Calculated properties

crystal & symmetry & system & theory & remark & result & lab value \\
\hline
BaSrRhGe & R3m & - & HSE06 & - & E_form -0.57 eV atom⁻¹ & - \\
tetragonal MgSc3Mn2 & P4/mmm & - & r2SCAN & doubtful: it relaxed to a cell whose proportions differ from the given one's by over 8% & K_0 55 GPa & - \\
trigonal B2Al4P5As & P3m1 & (0001)-plane biaxial strain: +1.5% & CHGNet 0.3.0 (machine-learned potential) & - & cell volume per atom 17.9 Å3/atom & - \\
tetragonal Ta2Si3C4Ge & I-4m2 & - & LDA & - & average DOS within approximately ±0.2 eV of the Fermi level 0.542 states/eV per atom & - \\
orthorhombic ScAuCu & Cmcm & - & LDA (VWN) & - & average DOS within approximately ±0.2 eV of the Fermi level 0.533 states/eV per atom & - \\
AlInO2 & I4mm & +2% uniaxial strain along [110], other dimensions held & PBEsol & without LO-TO splitting & top zone-centre optical mode 602 cm⁻¹ & - \\
monoclinic Cu2CdIn2Se3S2 & Cm & - & evGW0@r²SCAN & - & calculated E_g (direct) 0.430 eV & - \\
trigonal Mg2Sn4Se5Te & P3m1 & - & r2SCAN & - & calculated density 5.521 g cm⁻³; mean nearest-neighbour distance 2.898 Å; a 4.189 Å; length of lattice vector c 20.70 Å; mean Mg-site bond distance (CN = 6) 2.862 Å & - \\
orthorhombic NbNi & Pmma & - & r2SCAN & - & cell volume per atom 14.1 Å3/atom & - \\
tetragonal Mg3GaN3 & P4/mmm & - & r2SCAN & doubtful & wavenumber of the lowest-lying optical phonon at the Brillouin zone centre (negative if imaginary) 134.3 cm⁻¹ & - \\
trigonal KFeO6Cl & P312 & - & PBEsol & - & magnetization M 0.22 μB/atom & - \\
tetragonal ordered Cd0.4Zn0.6Te & I-4m2 & - & BLYP & - & m_e* 0.07 m0 & - \\
monoclinic ScGaAl2N4 & Cm & - & r2SCAN & - & m_e* 0.30 m0 & - \\
trigonal Li6NI3 & P-3m1 & - & MACE-MPA-0 (machine-learned potential) & - & modulus of rigidity (Hill average) 17.16 GPa; E_VRH 42.49 GPa; second-order elastic constant C11 46.83 GPa; second-order elastic constant C12 20.36 GPa; second-order elastic constant C13 12.34 GPa; second-order elastic constant C33 59.52 GPa & - \\
SrCa2Ag2Zn & C2/m & - & r2SCAN & - & average DOS within approximately ±0.4 eV of the Fermi level 0.702 states/eV per atom; max. Γ phonon freq. (computed cell) 179.0 cm⁻¹; excess enthalpy over a mechanical mixture of Cmmm Ca3Ag2Zn and Cmmm Sr3Ag2Zn 15.10 meV/atom & - \\
orthorhombic SrHfO3 & Cmcm & (010)-plane biaxial strain: +3% & r2SCAN & - & a 8.374 Å; unit-cell edge length b 8.070 Å; length of lattice vector c 8.429 Å; calculated density 7.325 g cm⁻³; mean nearest-neighbour distance 2.202 Å; minimum first-shell distance around Hf 2.055 Å & unstrained SrHfO3 (perovskite): density 7.74 g/cm³ (from unit-cell volume) \\
monoclinic NaLi2V3O6 & Cm & in the unit cell of NaLi2Nb3O6 & r2SCAN & - & wavenumber of the lowest-lying optical phonon at the Brillouin zone centre (negative if imaginary) 131.4 cm⁻¹ & - \\
tetragonal AgCr2BiF8 & I422 & - & PBEsol & - & magnetization M 0.67 μB/atom & - \\
tetragonal Ir3Zn & P4/mmm & - & SCAN+rVV10 & - & cell volume per atom 13.5 Å3/atom & - \\
tetragonal Ba2SrRuO6 & I4/m & - & PBEsol & not the ground state & average DOS within approximately ±0.2 eV of the Fermi level 0.539 states/eV per atom; spin polarization P close to the Fermi level 89.69 %; second-order elastic constant C11 153.9 GPa; second-order elastic constant C12 91.51 GPa; second-order elastic constant C13 76.65 GPa; second-order elastic constant C33 221.2 GPa & - \\
hexagonal TaPtSi & P6_3mc & - & optB88-vdW & - & cell volume per atom 15.8 Å3/atom & - \\
tetragonal Y3Ag2In & P4/mmm & - & SOGGA & - & cell volume per atom 23.7 Å3/atom & - \\
orthorhombic Zr4IrCu & Cmmm & - & HISS & - & wavenumber of the lowest-lying optical phonon at the Brillouin zone centre (negative if imaginary) 78.26 cm⁻¹ & - \\
orthorhombic WInO4 & Cmmm & - & MS-PBEl & - & calculated electronic band gap 0.00 eV & - \\
tetragonal TaTi5C3N3 & P4mm & - & HSE06 & - & average DOS within approximately ±0.4 eV of the Fermi level 0.257 states/eV per atom & - \\
Mg2Pb3 & R-3m & - & LDA & doubtful & average DOS within approximately ±0.2 eV of the Fermi level 0.482 states/eV per atom & - \\
2H-WSe2 & - & (0001)-plane biaxial strain: +1.5% & PET-OMat-S+D3(BJ) (machine-learned potential) & - & ΔE vs. the undeformed cell 6.064 meV/atom; mean biaxial stress (tension positive) 3.175 GPa & - \\
cubic RhPdAs & F-43m & in the unit cell of RhNiAs & PBEsol & - & electron-phonon resistivity at 300 K 9.6 μΩ-cm & - \\
delafossite AgAlO2 & R-3m & - & PBEsol & - & E_form -2.06 eV atom⁻¹ & - \\
monoclinic Mg6Ga3Si2Ge & C2 & (001)-plane biaxial strain: -0.8% & HSE06 & - & calculated electronic band gap 0.00 eV & - \\
orthorhombic B5N3As2 & Imm2 & - & r2SCAN & - & cell volume per atom 8.7 Å3/atom & - \\
Ga2BP3 & Imm2 & - & MACE-MPA-0+D3(BJ) (machine-learned potential) & - & cell volume per atom 16.9 Å3/atom & - \\